First-principles data

Calculations on an O atom (bonded to 1 In, 1 Ga and 2 Zn; 3.91 Å from the defect) at an O vacancy holding one H (charge -1; as H on metal; the missing O was bonded to 2 In and 1 Ga; nearest metals In at 1.9 Å, Ga at 1.9 Å, In at 2.1 Å, Zn at 3.9 Å and Zn at 3.9 Å) in low-density amorphous InGaZnO4 (5.53 g/cm³) with r2SCAN (remark: not checked against measurements; a learned potential made the glass; metals trap two of the electrons, and in HSE06 such forms are almost never as stable as charge +1; without the cell's charged background, about 0.2 eV higher per unit of positive charge; with the core hole its sign may differ) yield an initial-state O 1s binding-energy shift (relative to its element's mean in the defect-free film) of 0.52 eV and an initial-state O 1s binding-energy shift (relative to the same atom without the defect) of 0.00 eV.